First-principles data

Hf5AgIn4 (P4/mmm) was studied in DFT (LDA) (remark: doubtful: it includes the strain energy of another functional's geometry), where its ΔH_f equals -0.19 eV/atom.

Within DFT (r2SCAN), NaAlZr2O6 (Pmm2) is found to have a ΔH_f of -3.11 eV/atom.

Within hybrid DFT (HSE06), rhombohedral PdGeF6 (R-3m, No. 166) is found to have a ΔH_f of -1.48 eV/atom.

Within DFT (r2SCAN), rhombohedral Pb3ZnS3Se (R3m, No. 160) (remark: doubtful: it includes the strain energy of another functional's geometry) is found to have a ΔH_f of -0.59 eV/atom.

trigonal Zr2PtS6 (P-3m1, No. 164) was studied in r2SCAN+rVV10 (remark: doubtful: it includes the strain energy of another functional's geometry), where its ΔH_f equals -1.41 eV/atom.

tetragonal Cu2Ag (I4/mmm, No. 139) was studied in DFT-PBEsol, where its ΔH_f equals 0.07 eV/atom.

Within PET-OMat-S (machine-learned potential), tetragonal YMn2Sn2 (I4/mmm, No. 139) (remark: not the ground state) is found to have a ΔH_f of -0.17 eV/atom.

Within HSE06+D3(BJ), TaMo3Se6Te2 (P3m1) (remark: doubtful: it includes the strain energy of another functional's geometry) is found to have a ΔH_f of -0.63 eV/atom.

monoclinic Cd2Ge2PAs3 (C2, No. 5) was studied in r2SCAN+D3(BJ) (remark: doubtful: it includes the strain energy of another functional's geometry), where its ΔH_f equals -0.13 eV/atom.

Within mBEEF, tetragonal Li8Sn (I4/mmm, No. 139) is found to have a ΔH_f of -0.20 eV/atom.

orthorhombic Y2TiN3 (Cmmm, No. 65) was studied in hybrid DFT (HSE06), where its ΔH_f equals -1.62 eV/atom.

rhombohedral Ta2GaC (R-3m, No. 166) was studied in DFT-PBEsol, where its ΔH_f equals -0.49 eV/atom.